Calculated properties

| formula | symmetry | system | method | result |
|---|---|---|---|---|
| scheelite ErVO4 | - | - | r2SCAN | energy of formation -3.30 eV/atom |
| Ca3C3Se | Cmmm, #65 | - | HSE06 | calculated band gap 1.01 eV |
| Fe4Ru8GaSi3 | R-3m, #166 | - | r2SCAN | mean Bader basin volume (Fe) 9.4 Å³; mean Bader basin volume (Ru) 15.5 Å³; mean Bader basin volume (Ga) 10.9 Å³; mean Bader basin volume (Si) 10.7 Å³ |
| MgTa2Ru5B2 | P4/mbm, #127 | - | r2SCAN | nearest neighbours (Ru–B) 2.16 Å; nearest neighbours (Ta–B) 2.58 Å; nearest neighbours (Mg–Ru) 2.60 Å |
| CaCeCuS4 | P21/m | - | r2SCAN | net moment 0.00 μB/atom |
| K2ReI2Cl4 | I4/mmm, #139 | - | r2SCAN+rVV10 | sizes of spin moments (with spin-orbit coupling, Re) 1.77 μB |
| FeRh2 | Cmmm, #65 | - | r2SCAN | energy of formation -0.10 eV/atom |
| Rb2NiMnCl6 | R-3m, #166 | - | r2SCAN+U+rVV10 | calculated least direct gap 2.52 eV |
| La6OsI10 | P-1, #2 | - | r2SCAN+SOC | valence spin splitting 0.00 meV; valence spin splitting coefficient α 0.00 eV Å; conduction spin splitting 0.00 meV; conduction spin splitting coefficient α 0.00 eV Å |
| Ba3In2(AsO4)4 | P21/c, #14 | - | r2SCAN | electrons per atom (filled shells, Ba 5p) 5.9; band centre from the valence band top (filled shells, Ba 5p) -10.09 eV; electrons per atom (filled shells, In 5s) 0.5; band centre from the valence band top (filled shells, In 5s) -5.21 eV; electrons per atom (filled shells, In 5p) 0.7; band centre from the valence band top (filled shells, In 5p) -3.62 eV |
| Ni2(m-dobdc) (C8H2Ni2O6) | - | - | r2SCAN+rVV10 | distance to the next valence band of its spin 0.00 eV |
| MoZn3 | Pm-3m, #221 | - | r2SCAN | elastic constant (C11) 248 GPa; elastic constant (C12) 107 GPa; elastic constant (C44) 104 GPa |
| Bi2MoO6 | Cmce, #64 | - | r2SCAN+SOC | valence spin splitting 0.00 meV; valence spin splitting coefficient α 0.00 eV Å; conduction spin splitting 0.00 meV; conduction spin splitting coefficient α 0.00 eV Å |
| CsRbTlSb | Imm2, #44 | 121Sb Mössbauer effect | r2SCAN+rVV10 | isomer shift against InSb (Sb) -0.03 mm/s; quadrupole coupling (Sb) -0.23 mm/s; field gradient Vzz (Sb) 0.53 ×10²¹ V/m²; field gradient's asymmetry (Sb) 0.75 |
| RbAl(SO4)2 | P-3m1, #164 | - | r2SCAN | quadrupole coupling size (Al) 1.32 MHz; highest NQR line (Al) 0.395 MHz; field gradient Vzz (S) -3.99 ×10²¹ V/m²; field gradient's asymmetry (S) 0.00; quadrupole coupling size (S) 6.69 MHz; highest NQR line (S) 3.35 MHz |
| Rb2AuHCl6 | I4/mmm, #139 | - | r2SCAN+rVV10 | energy above hull 6 meV/atom; cohesive energy 2.87 eV/atom; density 3.74 g/cm³; formation energy with spin-orbit coupling -1.311 eV/atom |
| Y2Ni6B | R-3m, #166 | - | r2SCAN | field gradient Vzz (Y) -1.89 ×10²¹ V/m²; field gradient's asymmetry (Y) 0.00; field gradient Vzz (Ni) 2.08 ×10²¹ V/m²; field gradient's asymmetry (Ni) 0.85; quadrupole coupling size (Ni) 8.16 MHz; highest NQR line (Ni) 4.54 MHz |
| RbNiUTe3 | P21/m, #11 | - | r2SCAN+rVV10 | mean Bader charge (Rb) 0.79 e; mean Bader charge (Ni) 0.08 e; mean Bader charge (U) 1.69 e; mean Bader charge (Te) -0.85 e |
| Sr3Zn2Ga2 | C2/m, #12 | - | r2SCAN | electrons per atom (filled shells, Zn 3d) 10; band centre from the Fermi level (filled shells, Zn 3d) -7.26 eV; electrons per atom (filled shells, Ga 4s) 1.4; band centre from the Fermi level (filled shells, Ga 4s) -6.13 eV; electrons per atom (filled shells, Ga 4p) 3.0; band centre from the Fermi level (filled shells, Ga 4p) -1.91 eV |
| K3TlLa2O6 | C2/m, #12 | - | r2SCAN | mean Bader basin volume (K) 19.3 Å³; mean Bader basin volume (Tl) 17.6 Å³; mean Bader basin volume (La) 19.0 Å³; mean Bader basin volume (O) 16.4 Å³ |
| Na2Mn3Br6Cl2 | R-3m, #166 | - | r2SCAN+U+rVV10 | net moment 0.00 μB/atom |
| SrGa2B2O7 | Cmcm | - | r2SCAN | mean electron mass 0.44 m_e |
| Sc2VRh5B2 | P4/mbm, #127 | - | r2SCAN | electrons per atom (filled shells, B 2p) 2.5; band centre from the Fermi level (filled shells, B 2p) -4.71 eV |
| In2PaVO8 | Cmmm, #65 | - | HSE06 | calculated band gap 2.82 eV |